Simulation summary

crystal & symmetry & functional & remark & total-energy difference E − E(ordered I-42m) [meV atom⁻¹] \\
\hline
orthorhombic Mg2CuScS4 & Amm2 & DFT-r2SCAN & - & 55.80 \\
triclinic Cd2GeSe4 & P1 & DFT (LDA) & doubtful: it includes the strain energy of another functional's geometry & 53.52 \\
monoclinic Hg2SeTe & C2 & DFT-PBEsol & - & 0.967 \\
orthorhombic Mg2SnSiN4 & Aem2 & PBEsol+D3(BJ) & doubtful: it includes the strain energy of another functional's geometry & 18.06 \\
monoclinic AgCd2GaO4 & C2 & DFT (LDA) & doubtful: it includes the strain energy of another functional's geometry & 17.50 \\
orthorhombic In3AlSb4 & Amm2 & DFT-PBEsol & - & 6.382 \\
orthorhombic SnCu3O4 & Pmm2 & RPA@r2SCAN & doubtful: it includes the strain energy of another functional's geometry & 23.35 \\
orthorhombic Cu2HgSnTe4 & Ama2 & DFT-r2SCAN & - & 12.40 \\
monoclinic AgFe2GaTe4 & C2 & DFT-r2SCAN & doubtful: it includes the strain energy of another functional's geometry & -12.23 \\
triclinic MgIn2SnAs4 & P1 & CAM-B3LYP & doubtful: it includes the strain energy of another functional's geometry & 8.645 \\
orthorhombic NaMg2InSe4 & Ama2 & r2SCANh & doubtful: it includes the strain energy of another functional's geometry & 24.87 \\
CuZn2AlTe4 & Aem2 & DFT-PBEsol & - & 9.618 \\
orthorhombic MgGa2GeN4 & Pmm2 & LAK & doubtful: it includes the strain energy of another functional's geometry & 59.45 \\
Cu2CdSiTe4 & C2 & DFT (LDA) & doubtful: it includes the strain energy of another functional's geometry & 16.50 \\
monoclinic Hg4SSeTe2 & C2 & DFT-r2SCAN & - & -9.955 \\
AgHg2InSe4 & C2 & DFT-HSE06 & doubtful: it includes the strain energy of another functional's geometry & 3.234 \\